crystal	symmetry	case	method	result
NaCaLaBr6	P3, trigonal	lattice parameters set to NaSrLaBr6 values	r²SCAN	average nearest-neighbor distance 3.098 Å; average distance from the Ca site to its 9 nearest neighbors 3.186 Å
La2SH4	R-3m, rhombohedral	lattice parameters set to Ac2SH4 values	r²SCAN	average nearest-neighbor distance 2.554 Å; average distance from the La site to its 7 nearest neighbors 2.549 Å
B3As2Sb	I-4m2, tetragonal	under +4.5% shear between [001] and [110]	r²SCAN	average nearest-neighbor distance 2.101 Å; shortest B nearest-neighbour distance 2.078 Å; maximum distance from B to its first-shell neighbors 2.245 Å
ZnAl2SiN4	I-42m, tetragonal	lattice parameters set to ZnAl2GeN4 values	r²SCAN	average nearest-neighbor distance 1.849 Å; average distance from the Si site to its 4 nearest neighbors 1.775 Å
CaLaCu4	Imm2, orthorhombic	lattice parameters set to CaLaAu4 values	r²SCAN	average nearest-neighbor distance 2.786 Å; average distance from the Cu site to its 10 nearest neighbors 3.092 Å
ordered HgGa0.5Al0.5	C2/m, monoclinic	lattice parameters set to Zn2GaAl values	r²SCAN	average nearest-neighbor distance 2.767 Å; average distance from the Hg site to its 12 nearest neighbors 2.798 Å
PbS2	Pnnm, orthorhombic	lattice parameters set to PbSe2 values	HSE06	average nearest-neighbor distance 2.437 Å; avg. 1NN shell distance (S site) 2.090 Å
chalcopyrite CuBS2	-	(100) biaxial strain, ε∥ = +2.25%, ε⊥ = 0	r²SCAN	average nearest-neighbor distance 2.055 Å; shortest Cu nearest-neighbour distance 2.296 Å; maximum distance from Cu to its first-shell neighbors 2.297 Å
Sn3CdSSe3	R3m, rhombohedral	lattice parameters set to Pb3CdSSe3 values	r²SCAN	average nearest-neighbor distance 2.826 Å; average distance from the Sn site to its 6 nearest neighbors 3.052 Å
AgTi4	I4/mmm, tetragonal	under +4.5% shear between [100] and [001]	r²SCAN	average nearest-neighbor distance 2.812 Å; shortest Ti nearest-neighbour distance 2.799 Å; maximum distance from Ti to its first-shell neighbors 2.997 Å
ordered Ba0.8Sr0.2O	I4/m, tetragonal	under +2.25% shear between [110] and [001]	r²SCAN	average nearest-neighbor distance 2.665 Å; shortest O nearest-neighbour distance 2.610 Å; maximum distance from O to its first-shell neighbors 2.880 Å
HfTa2WO10	P4mm, tetragonal	under +5.4% shear between [110] and [001]	HSE06	average nearest-neighbor distance 1.842 Å; shortest Ta nearest-neighbour distance 1.802 Å; maximum distance from Ta to its first-shell neighbors 1.904 Å